compound & space group & case & theory & remark & result \\
\hline
Al2Ru & Fm-3m, no. 225 & - & DFT-PBEsol & - & electronic density of states near the Fermi level (within about 0.2 eV) 0.396 states/eV per atom; Fermi velocity averaged over the Fermi surface 7.833 10⁵ m/s \\
HfTi2N3(110) & I4/mmm, no. 139 & 4.3 Å slab & AM05 & - & electronic density of states near the Fermi level (within about 0.2 eV) 0.390 states/eV per atom \\
3R-NbSe2 & R3m & sheet, 3 layers & DFT (LDA) & - & electronic density of states near the Fermi level (within about 0.2 eV) 0.861 states/eV per atom \\
AuCuSn2(10-10) & P-3m1, no. 164 & 11.0 Å slab & DFT-PBE & doubtful & electronic density of states near the Fermi level (within about 0.2 eV) 0.437 states/eV per atom \\
TaSnSe4 & P2/m, no. 10 & free-standing 2D crystal, number of layers: 3 & PBE+D3(BJ) & - & electronic density of states near the Fermi level (within about 0.2 eV) 0.404 states/eV per atom \\
TiPtNiAl3(010) & Amm2, no. 38 & 3.9 Å slab & DFT-r2SCAN & - & electronic density of states near the Fermi level (within about 0.2 eV) 0.687 states/eV per atom \\
MoReS4 & Pm, no. 6 & free-standing 2D crystal, 1 ML & r²SCAN+D3(BJ)-ATM & - & electronic density of states near the Fermi level (within about 0.2 eV) 0.527 states/eV per atom \\
Heusler MnNi2Sb(110) & Fm-3m, no. 225 & 8.4 Å slab & r²SCAN+rVV10 & - & electronic density of states near the Fermi level (within about 0.2 eV) 0.567 states/eV per atom; spin polarization ratio near the Fermi energy -22.14 %; maximum spin magnetic moment on a single atom 4.128 μ_B \\
RhCo & - & (100) slab, t_film ≈ 8 Å, surface ∥ parent {0001}_hex & DFT-r2SCAN & - & electronic density of states near the Fermi level (within about 0.2 eV) 0.912 states/eV per atom; spin polarization ratio near the Fermi energy -45.58 %; maximum spin magnetic moment on a single atom 2.201 μ_B \\
Ru2IrNi2Al5(110) & P4mm, no. 99 & 4.2 Å slab & DFT-PBEsol & - & electronic density of states near the Fermi level (within about 0.2 eV) 0.965 states/eV per atom \\
PtNiSi2 & Pmn21 & (010) surface, 10.7 Å film & DFT-PBEsol & - & electronic density of states near the Fermi level (within about 0.2 eV) 0.340 states/eV per atom \\
FeCo2(0001) & P-3m1, no. 164 & 18.5 Å slab & DFT-PBE & - & electronic density of states near the Fermi level (within about 0.2 eV) 1.188 states/eV per atom; spin polarization ratio near the Fermi energy -70.14 %; maximum spin magnetic moment on a single atom 2.502 μ_B \\
ZnSiPAs & R3m & (11-20) surface, 5.7 Å film & DFT (LDA) & - & electronic density of states near the Fermi level (within about 0.2 eV) 0.326 states/eV per atom \\
NbPS(001) & Immm, no. 71 & 5.9 Å slab & DFT (LDA) & - & electronic density of states near the Fermi level (within about 0.2 eV) 0.498 states/eV per atom \\
NiAs-type VP & - & - & DFT (LDA) & - & electronic density of states near the Fermi level (within about 0.2 eV) 0.621 states/eV per atom \\
ScPdZnAl(110) & F-43m, no. 216 & 11.3 Å slab & PW91 & - & electronic density of states near the Fermi level (within about 0.2 eV) 0.536 states/eV per atom \\